magnesium manganese mercury telluride (MgMn2Hg2Te5) (space group Cm, #8), treated as non-magnetic; DFT (PBEsol); cell volume per atom: 29.0 Å^3/atom
Hf2ReS3Se3 (space group Cm, #8); DFT (PBEsol) (remark: doubtful: it includes the strain energy of another functional's geometry); formation energy: -1.02 eV per atom
wolframite-type MgWO4, [010] axis strained uniaxially by -1%; DFT (r2SCAN); E_strain: 0.702 meV/atom; uniaxial stress (tension positive): -1.843 GPa
La6InGa (space group P-6m2), at 1 GPa; DFT (r2SCAN); cell volume per atom: 30.7 Å^3/atom
ZnAlSbSe (space group R3m, #160); DFT (PBEsol); formation energy: -0.36 eV per atom
ordered Co2Si0.5Ge0.5 (space group Pmn21, #31), fixed Ru4SiGe cell; DFT (PBEsol); magnetic moment per atom: 0.53 μB per atom
TaCu2 intermetallic (space group Fmmm, #69); DFT (PBEsol) (remark: doubtful: it relaxed to a cell whose proportions differ from the given one's by over 8%); density of states N(E) averaged over approximately EF ± 0.4 eV: 0.723 states/eV per atom
MgZn4Se2Te3 (space group R3m); MACE-MPA-0 (machine-learned potential); Voigt–Reuss–Hill shear modulus: 18.70 GPa; modulus of elasticity (Hill average): 49.28 GPa; C11: 74.93 GPa; C12: 32.02 GPa; C13: 26.53 GPa; C33: 86.07 GPa